Calculated properties

Task: estimate the DFT-PBEsol result for Vac(As)⁰ (next to 2 Al and 2 Ga) in Ga2AlAs2Sb (Imm2) (30-atom supercell).
Answer: average outward movement of the atoms coordinating the defect site -0.398 Å and maximum host-atom displacement 0.584 Å

Q: What does SevenNet-0+D3(BJ) (machine-learned potential) give for SnAl2O4 (Ama2)?
A: The polycrystalline shear modulus in the Voigt-Reuss-Hill approximation is 31.99 GPa, the aggregate Young's modulus Y (VRH) is 81.51 GPa, the highest zone-center phonon frequency of the computed cell is 871.2 cm⁻¹, the Poisson's ratio (Hill) is 0.274, the polycrystalline longitudinal elastic wave velocity vl is 5.089 km s⁻¹ and the polycrystalline transverse sound velocity is 2.839 km s⁻¹.